First-principles data

Calculations on Sn₂As₂Se in R-3m with r²SCAN+D3(BJ) yield a mass per unit volume of 6.630 g/cm³, an average nearest-neighbour interatomic distance of 2.781 angstrom, a lattice constant a of 4.006 angstrom, a unit-cell parameter c of 25.21 angstrom and a mean distance between the tin site and the 3 closest atoms of 2.765 angstrom. Calculations on Zn3Pb2S4Se in I-4m2 with DFT-r2SCAN yield a mass per unit volume of 5.391 g/cm³, an average nearest-neighbour interatomic distance of 2.509 angstrom, a lattice constant a of 3.991 angstrom, a unit-cell parameter c of 31.63 angstrom and a mean distance between the lead site and the 4 closest atoms of 2.863 angstrom.